Computed values

compound & case & theory & remark & result \\
\hline
dissociation of adsorbed OH into H* and O* on Rh(111) at an O precoverage of 7.9 nm⁻² & A = 1.01 nm² & rev-vdW-DF2 & the layer rearranges into a higher form than its reference, and a lower one may exist; the search may have missed a lower arrangement of the layer & O-H distance in the transition state (breaking bond) 1.40 Å; magnitude of the transition state's imaginary frequency (rigid slab) 1289 cm-1; net Bader charge on the adsorbate in the transition state -0.51 e; zero-point correction to the forward barrier -0.20 eV \\
OH-terminated amorphous SiO$_{2}$ (4.1 OH nm⁻²) & C atom (in a molecule with no bond to the surface; bonded to 2 C and 2 Co) of intact adsorbed dicobalt hexacarbonyl tert-butylacetylene, adsorbed at a surface density of 0.69 × 10¹⁴ per cm² & r²SCAN ΔSCF on r²SCAN+rVV10 geometries & not checked against measurements; one small patch, and a learned potential made the glass; the surface is metastable, as it has a lower form & core-level C 1s binding-energy shift (relative to C bonded to 2 C and 2 Co in gaseous CCTBA) -0.61 eV; initial-state part of the C 1s shift (relative to C bonded to 2 C and 2 Co in gaseous CCTBA) 0.02 eV; final-state (screening) part of the C 1s shift (relative to C bonded to 2 C and 2 Co in gaseous CCTBA) -0.63 eV \\
hydrogenated amorphous silicon carbonitride (SiCN:H) with 39% H (modelled as Si36N22C28H54) & reaction Si-CH3 + HF → Si-F + CH4 of one molecule with one Si-CH3 bond, at one 1.87 Å bond picked as typical, with the attacked Si bonded to 1 H and 3 C, and the leaving C to 3 H and 1 Si at angles of 105°, 113° and 114° to the bond & r²SCAN+rVV10 & this method missed its lab check on reaction energies; the glass is a bond-switching model & free energy of reaction (each gas at 1 bar, with the by-product removed to the gas, 25 °C) -1.63 eV; free energy of reaction (each gas at 1 bar, with the by-product removed to the gas, 400 °C) -1.62 eV; free energy of reaction (each gas at 1 bar, with the by-product removed to the gas, 900 °C) -1.56 eV \\
a proton bound to O at the 180° domain wall on (010) in polar orthorhombic (Pca21) ZrO2 & with the tetragonal pattern kept and the polar layers in register, charge +1, defect at (0.25, 0.75, 0.25) of the non-polar parent's cell, 3-fold O site, one defect per 54 Å² of wall & r²SCAN on r²SCAN+rVV10 geometries & not checked against measurements; the proton changes its anion as the wall passes; the wall slides freely from some places; a lower form on the path isn't counted; uncorrected for its images' field, which can attract the wall & binding energy to the wall (positive if they attract) -0.009 eV \\